HSE predicts that Rh<sub>4</sub>MgGe<sub>6</sub> (space group I-42m, tetragonal) has a calculated band gap of 0.00 eV.
PET-OMat-S (machine-learned potential) gives U<sub>4</sub>Sb<sub>4</sub>BiAs<sub>3</sub> (space group I-42m, tetragonal) a volume of 25.3 Å³/atom.
TASK gives Na3H2I (space group Immm) a hole mass (harmonic mean over directions) of 1.915 m_e.
r²SCAN gives PdRb<sub>2</sub>H<sub>2</sub> (space group I4/mmm, tetragonal) a bulk modulus of 17 GPa.
vdW-DF2 predicts that CoFe<sub>7</sub> (space group P4/mmm, tetragonal) has a net moment of 2.29 μB/atom.
HSE gives CdZn<sub>2</sub>Be<sub>3</sub>Se<sub>3</sub>Te<sub>3</sub> (space group P31m, trigonal) (remark: doubtful: it includes the strain energy of another functional's geometry) an energy of mixing from BeCdSeTe and BeZnSeTe in the P3m1 structure of -2.214 meV/atom.
r²SCAN+rVV10 predicts that a neutral S-on-Se antisite (site 3 of 4) in Sn2PtS2Se4 (space group P3m1) (63-atom cell, from the pure elements) has a defect formation energy of -0.06 eV.
optB88-vdW gives the (11-20) face of CuCoRhIr (space group P3m1, trigonal) (4.0 Å slab) a density of states within about 0.2 eV of the Fermi level of 1.351 states/eV per atom, a spin polarisation near the Fermi level of -15.89 % and a largest spin moment on one atom of 1.821 μB.
GGA-PBEsol gives ScY<sub>4</sub>S<sub>4</sub> (space group I4/m, tetragonal) a bulk modulus of 89 GPa.
r²SCAN gives In at the Ge position (InGe) (site 3 of 3) in Pt<sub>3</sub>NbCa<sub>2</sub>Ge<sub>4</sub> (space group C222, orthorhombic) (1-in-12 replacement) a substitution energy of 1.23 eV.
HISS predicts that the (100) face of Pt<sub>2</sub>FeTa (space group I4/mmm, tetragonal) (7.7 Å slab) (remark: doubtful: it includes the strain energy of another functional's geometry) has a surface energy of 2.72 J/m2.
r²SCAN predicts that PbTe<sub>3</sub> (space group P4/nmm, tetragonal) has a lattice constant a of 4.511 Å, a lattice constant c of 13.18 Å, a density of 7.308 g/cm³, a mean distance to the nearest neighbour of 3.166 Å and a shortest distance between two atoms of 3.142 Å.
HSE predicts that a neutral Cu vacancy (VCu) (site 1 of 2) in InCu<sub>6</sub>Ag (space group P-6m2, hexagonal) (24-atom host supercell) has a density of states within about 0.4 eV of the Fermi level of 0.224 states/eV per atom.
rVV10 gives a nanosheet of VZr<sub>3</sub>S<sub>8</sub> (space group R-3m, rhombohedral) (number of layers: 1) a work function of 6.09 eV.
GGA-PBEsol gives the (001) face of HfAs (space group Cmcm, orthorhombic) (10.9 Å slab) a calculated band gap of 0.00 eV.
HSE predicts that a neutral interstitial O atom (O<sub>i</sub>) in Zn<sub>7</sub>Ta (space group Fm-3m, cubic) (32-atom host supercell) has a density of states within about 0.4 eV of the Fermi level of 0.265 states/eV per atom.
r²SCAN predicts that the (110) face of B3 AlAs (8.0 Å slab) has a surface energy of 0.85 J/m2.
PBEsol+DMFT predicts that VHf<sub>6</sub>Sb<sub>2</sub> (space group P31m, trigonal) has a largest lasting moment of a d shell in the paramagnet of 0.277 μB and a largest instantaneous moment of a d shell of 1.892 μB.
r²SCAN predicts that a neutral Ti vacancy (VTi) in E-phase NiTiSi (24 atoms per supercell, pure elements as reference) has a defect formation energy of 3.78 eV.
HSE predicts that CdZn<sub>2</sub>Te<sub>3</sub> (space group Cmc2<sub>1</sub>, orthorhombic) has a calculated smallest direct gap of 1.931 eV.
HISS predicts that a neutral Al vacancy in Fe7Al2 (space group P-3m1) (36-atom cell) has a density of states within about 0.4 eV of the Fermi level of 0.268 states/eV per atom, a spin polarisation near the Fermi level of -10.04 %, a net spin moment of the cell of 75.48 μB and a largest spin moment on one atom of 3.162 μB.
mBEEF gives the (100) face of Zn<sub>2</sub>Pd<sub>8</sub>Pt (space group C2/m, monoclinic) (13.4 Å slab) a work function of 4.60 eV.
r²SCAN predicts that Se substituting for Te in Sc2MnTeO8 (space group Cmmm) (1 in 4) has a net spin moment of the cell of 12 μB and a largest spin moment on one atom of 2.655 μB.
GGA-PBEsol predicts that a neutral Si vacancy (VSi) (9-fold site) in Rh<sub>6</sub>HfSi<sub>4</sub> (space group P-6m2, hexagonal) (33 atoms per supercell, pure elements as reference) has a defect formation energy of 4.11 eV.